Simulation summary

## AlInGaTe3 (C2/m, No. 12)
PBEsol results
density of states within about 0.4 eV of the Fermi level: 0.396 states/eV per atom

## D03 Fe3Si, Cu incorporated on the Si sublattice, 1-in-8 replacement
PBEsol results
density of states within about 0.4 eV of the Fermi level: 0.987 states/eV per atom
spin polarisation near the Fermi level: 12.04 %
net spin moment of the cell: 39.78 μB
largest spin moment on one atom: 2.470 μB

## Mg4IrPdGe2 (P-6m2, No. 187)
PBEsol results
density of states within about 0.4 eV of the Fermi level: 0.194 states/eV per atom
shear modulus (Hill average): 57.18 GPa
Young's modulus (Hill average): 143.4 GPa
elastic constant C11: 211.7 GPa
elastic constant C12: 107.0 GPa
elastic constant C13: 31.35 GPa

## Pt3Cu2Al10 (I4/mmm, No. 139), neutral interstitial H atom, 30-atom supercell
r2SCAN results
density of states within about 0.4 eV of the Fermi level: 0.324 states/eV per atom

## Zr3Se, film, in (110) orientation,, approximately 8 Å thick, with Hf on the outermost Zr sites
PBEsol results
work function: 3.49 eV

## Nb4Co3Ir (Pm)
PBEsol results
remark: doubtful: it relaxed to a cell whose proportions differ from the given one's by over 8%
volume: 14.4 Å³/atom

## ZrTiNb2I12 (C2/m, No. 12)
rev-vdW-DF2 results
remark: doubtful
energy of mixing from ZrNbI6 and TiNbI6 in the P-31m structure: 0.372 meV/atom

## KHBr2 (I4/mcm, No. 140)
vdW-DF3-opt2 results
bulk modulus: 16 GPa

## La3In2Ga2 (C2/m, No. 12)
PBEsol results
density of states within about 0.2 eV of the Fermi level: 0.809 states/eV per atom
shear modulus (Hill average): 27.94 GPa
Young's modulus (Hill average): 71.66 GPa
Poisson's ratio (Hill average): 0.282
longitudinal speed of sound in a polycrystal: 3.695 km/s
transverse speed of sound in a polycrystal: 2.034 km/s

## Pd7Te (Fm-3m, No. 225), neutral Pd vacancy (next to 12 Pd), 32-atom supercell
HSE12s results
density of states within about 0.4 eV of the Fermi level: 0.838 states/eV per atom

## CoAl (11-20) (P3m1, No. 156), slab thickness = 6.7 Å
PBEsol results
surface energy: 1.86 J/m2

## BaAu2Sn2 (100) (P4/nmm, No. 129), slab thickness = 4.8 Å
PBEsol results
work function: 3.40 eV